First-principles data

HP-Bi2O3 (P31c, trigonal)
functional: PBEsol
computed band gap: 1.53 eV
experiment: Bi2O3 (α): band gap 2.85 eV (indirect)

hexagonal ScInS2 (P63/mmc, hexagonal)
functional: PET-OMAD-S (machine-learned potential)
remark: without LO-TO splitting
ω_max(Γ): 352 cm⁻¹

tetragonal BiSeO (I4/mmm, tetragonal), -1% [001] uniaxial strain
functional: r²SCAN
energy difference ΔE with respect to the unstrained lattice: 0.761 meV per atom
uniaxial normal stress (compression negative): -1.049 GPa

cubic AgSnSb (F-43m, cubic)
functional: PET-OMat-S+D3(BJ) (machine-learned potential)
mean atomic volume: 25.6 Å³/atom

tetragonal LuScNb2O8 (I-4m2, tetragonal), lattice fixed to that of LuScV2O8
functional: r²SCAN
remark: without LO-TO splitting
ω_max(Γ): 1024 cm⁻¹

orthorhombic V2TiWS8 (Pmm2, orthorhombic)
functional: PBEsol+SOC
near-Fermi-level density of states (DOS, window half-width ≈ 0.4 eV): 0.503 states/eV per atom
highest spin moment of any atom: 0.750 Bohr magnetons
maximum absolute site-resolved orbital moment m_orb: 0.003 Bohr magnetons

tetragonal MoB2 (I41/amd, tetragonal), lattice fixed to that of TaB2
functional: vdW-DF3-opt2
near-Fermi-level density of states (DOS, window half-width ≈ 0.2 eV): 0.473 states/eV per atom

monoclinic Mg2SbAs3 (C2, monoclinic)
functional: optB86b-vdW
directional harmonic mean hole mass ⟨1/mh*⟩⁻¹: 0.324 m_0
energy of mixing ΔE_mix (reference states: MgAs2 and MgSb2, both in space group I4122): 2.736 meV per atom